Computed values

Task: estimate the r2SCAN+rVV10 result for N in place of O at the 180° domain wall on (010) in polar orthorhombic (Pca21) ZrO2 (with the tetragonal pattern kept and the polar layers in register, charge -1, defect at (0.25, 0.25, 0.25) of the non-polar parent's cell, 4-fold O site, one defect per 54 Å² of wall) (remark: not checked against measurements; uncorrected for its images' field, which can attract the wall).
Answer: binding energy to the wall (positive if they attract) -0.002 eV and size of its energy difference between the two domains 0.003 eV

Q: What does HSE06 on r2SCAN+rVV10 geometries give for Ba_Al substitutional defect at the 180° DW on (11-20) in wz-AlN (armchair polarity inversion boundary, -1 charge state, one defect for every 107 Å² of boundary) (remark: not checked against measurements; a deeper place may be missing; uncorrected for its images' field, which can attract the wall)?
A: The binding energy to the wall (positive if they attract) is 0.074 eV.

Task: estimate the LDA on r2SCAN+rVV10 geometries result for Cr impurity replacing Hf at the 180° DW on (010) in the polar o-phase (Pca2_1) of Hf0.5Zr0.5O2 (with tetragonal displacements inverted across the wall and no slip of the polar layers, giving local Pbca order, alternating cation planes normal to c, charge state -1, defect occupying (0, 0, 0) in reduced coordinates of the nonpolar parent, 53 Å² of wall per defect) (remark: not checked against measurements; uncorrected for its images' field, which can attract the wall).
Answer: binding energy to the wall (positive if they attract) 0.010 eV and size of its energy difference between the two domains 0.001 eV

Task: estimate the r2SCAN on r2SCAN+rVV10 geometries result for Al_Zr–V_O pair at the 180° (010) DW in polar o-phase ZrO2 (Pca2_1) (wall: locally Pbca with tetragonal pattern reversed and polar layers in register, charge: +1, defect positions: (0, 0, 0) and (-0.25, -0.25, -0.25) in nonpolar parent cell, site: O (CN 3), wall area per complex: 54 Å²) (remark: not checked against measurements; the defect partly reverses its neighbours; the defect changes its form as the wall passes; a layer can be half reversed, so the wall's places are only nominal; a lower form, in which an atom hops or much of the host moves, isn't counted; uncorrected for its images' field, which can attract the wall).
Answer: binding energy to the wall (positive if they attract) -0.084 eV

Task: estimate the PBEsol on r2SCAN+rVV10 geometries result for a missing O atom at the (100) 180° domain wall of ferroelectric orthorhombic HfO2 (space group Pca2₁) (no sign change of the tetragonal X_2⁻ mode, polar layers in register, net charge +1, defect at fractional position (0.25, 0.75, 0.25) of the nonpolar parent, O site with CN = 3, wall area 51 Å² per defect) (remark: not checked against measurements; the wall slides freely from some places; the fixed cell favours places midway through a step; uncorrected for its images' field, which can attract the wall).
Answer: binding energy to the wall (positive if they attract) 0.195 eV

Q: What does r2SCAN on r2SCAN+rVV10 geometries give for Ce impurity replacing Hf at the 180° DW on (100) in the polar o-phase (Pca2_1) of HfO2 (DW with inverted tetragonal pattern and registered polar layers, defect charge 0, at (0, 0, 0) in non-polar parent-cell coordinates, wall area per defect 51 Å²) (remark: not checked against measurements)?
A: The binding energy to the wall (positive if they attract) is 0.286 eV and the size of its energy difference between the two domains is 0.003 eV.

Task: estimate the HSE06 on r2SCAN+rVV10 geometries result for Ce impurity replacing Hf at the 180° DW on (010) in the polar o-phase (Pca2_1) of Hf0.5Zr0.5O2 (tetragonal distortion pattern retained, polar layers in registry, alternating (001) cation planes, q = 0, defect at fractional coordinates (0, 0, 0) of the nonpolar parent, 53 Å² of wall per defect) (remark: not checked against measurements; the wall slides freely from some places).
Answer: binding energy to the wall (positive if they attract) 0.219 eV

Q: What does r2SCAN on r2SCAN+rVV10 geometries give for La in place of Hf at the 180° domain wall on (010) in polar orthorhombic (Pca21) HfO2 (with the tetragonal pattern reversed and the polar layers in register, which is locally Pbca, at +1% biaxial strain across the polar axis, charge -1, defect at (0, 0, 0) of the non-polar parent's cell, one defect per 53 Å² of wall) (remark: not checked against measurements; uncorrected for its images' field, which can attract the wall)?
A: The binding energy to the wall (positive if they attract) is 0.094 eV and the size of its energy difference between the two domains is 0.000 eV.

Task: estimate the r2SCAN+rVV10 result for a nitrogen vacancy located in the (11-20) 180° domain wall of wurtzite-structure GaN (armchair polarity inversion boundary, +1 charge state, one defect for every 114 Å² of boundary) (remark: not checked against measurements; uncorrected for its images' field, which can attract the wall).
Answer: binding energy to the wall (positive if they attract) 0.311 eV and size of its energy difference between the two domains 0.000 eV